Computed values

crystal & system & functional & remark & result \\
\hline
a-In–Ga–Zn–O with cation ratio In:Ga:Zn = 1:3:6 & metal with the most spin at an O vacancy holding one H (charge 0; with one electron trapped on metals) & LAK on r2SCAN geometries & not checked against measurements; a learned potential made the glass; the isotropic part lacks core polarization; such forms are almost never the stable ones; some sites may ionize in a larger cell & isotropic ⁶⁹Ga hyperfine coupling (mean over 16 sites where that is Ga) 2007 MHz; isotropic ⁶⁹Ga hyperfine coupling (lowest of 16 sites where that is Ga) 1037 MHz; isotropic ⁶⁹Ga hyperfine coupling (highest of 16 sites where that is Ga) 3956 MHz; scatter (1σ) of the isotropic ⁶⁹Ga hyperfine coupling (over 16 sites where that is Ga) 787 MHz; isotropic ⁶⁹Ga hyperfine coupling (mean over the 13 sites where it's bonded to 3 O) 2086 MHz; isotropic ⁶⁹Ga hyperfine coupling (mean over the 3 sites where it's bonded to 3 O and 1 H) 1663 MHz \\
a-In–Ga–Zn–O with cation ratio In:Ga:Zn = 3:1:1 & metal with the most spin at an O vacancy holding one H (charge 0; with one electron trapped on metals) & LAK on r2SCAN geometries & not checked against measurements; a learned potential made the glass; the isotropic part lacks core polarization; such forms are almost never the stable ones; most sites may ionize in a larger cell; some sites aren't minima in HSE06; some sites have a separate and much higher structure than the next lower charge's & isotropic ⁶⁹Ga hyperfine coupling (mean over 4 sites where that is Ga) 2835 MHz; isotropic ⁶⁹Ga hyperfine coupling (lowest of 4 sites where that is Ga) 1203 MHz; isotropic ⁶⁹Ga hyperfine coupling (highest of 4 sites where that is Ga) 3847 MHz; scatter (1σ) of the isotropic ⁶⁹Ga hyperfine coupling (over 4 sites where that is Ga) 1207 MHz \\